Calculated properties

[GGA-PBE] ordered Ge0.25Si0.75 (P3m1), (10-10)-plane biaxial strain: +2%, cell clamped out of plane: wavenumber of the lowest-lying optical phonon at the Brillouin zone centre (negative if imaginary) = 92.08 cm-1
[GGA-PBEsol] ordered CsCl0.6Br0.4 (Cmmm): wavenumber of the lowest-lying optical phonon at the Brillouin zone centre (negative if imaginary) = 25.77 cm-1
[MACE-MPA-0 (machine-learned potential)] Mg4GeSiO8 (C2/m): wavenumber of the lowest-lying optical phonon at the Brillouin zone centre (negative if imaginary) = 154.5 cm-1
[GGA-PBE] zinc(II) selenide (P63mc), constrained to the ZnS lattice: wavenumber of the lowest-lying optical phonon at the Brillouin zone centre (negative if imaginary) = 27.45 cm-1, mean clamped-ion dielectric constant = 6.906; vs expt.: unstrained ZnSe (F-43m): electronic permittivity 5.7
[PET-OMat-S (machine-learned potential)] TiTa2IrCo8 (Cm): wavenumber of the lowest-lying optical phonon at the Brillouin zone centre (negative if imaginary) = 89.26 cm-1
[MACE-MPA-0 (machine-learned potential)] IrCu5 (R-3m): wavenumber of the lowest-lying optical phonon at the Brillouin zone centre (negative if imaginary) = -85.98 cm-1
[AM05] wurtzite gallium(III) arsenide, uniaxial strain ∥ [0001]: +1.2%: wavenumber of the lowest-lying optical phonon at the Brillouin zone centre (negative if imaginary) = 57.27 cm-1
[GGA-PBEsol] breithauptite (nickel monoantimonide), (0001)-plane biaxial strain: +2%, cell clamped out of plane: wavenumber of the lowest-lying optical phonon at the Brillouin zone centre (negative if imaginary) = 116.2 cm-1
[r²SCAN] SnSi2Ge3 (Imm2), +1% [001] uniaxial strain, lateral dimensions fixed: wavenumber of the lowest-lying optical phonon at the Brillouin zone centre (negative if imaginary) = 73.21 cm-1
[PET-OMat-S (machine-learned potential)] WMoCo5Ir (Amm2): wavenumber of the lowest-lying optical phonon at the Brillouin zone centre (negative if imaginary) = 112.1 cm-1
[PET-OMAD-S (machine-learned potential)] TlAlSb2 (P-4m2), applied [100]–[001] shear of +4.5%: wavenumber of the lowest-lying optical phonon at the Brillouin zone centre (negative if imaginary) = 37.00 cm-1
[EAM (force field)] hcp elemental silver, biaxially strained by -3% in the (0001) plane: wavenumber of the lowest-lying optical phonon at the Brillouin zone centre (negative if imaginary) = 66.47 cm-1